DFT results

crystal  symmetry  case  functional  result
Mg4RhZn  P4/mmm  -  SevenNet-l3i5 (machine-learned potential)  minimum optical phonon frequency ω_min at the Γ point (imaginary modes negative) 58.12 1/cm
Sr3Ga3Ge2SbO14  #150  +3% equibiaxial strain in (0001), other strain components zero  DFT-PBEsol  minimum optical phonon frequency ω_min at the Γ point (imaginary modes negative) 30.60 1/cm; relative permittivity εr (electronic contribution, averaged over directions) 3.526; mean long-wavelength refractive index 1.878; birefringence (ne − no) 0.012
orthorhombic CrB  -  [001], [010] shear strain component = +0.75%  DFT-PBEsol  minimum optical phonon frequency ω_min at the Γ point (imaginary modes negative) 285.5 1/cm
VRh7  #225  -  PET-MAD-S 1.6 (machine-learned potential)  minimum optical phonon frequency ω_min at the Γ point (imaginary modes negative) 79.47 1/cm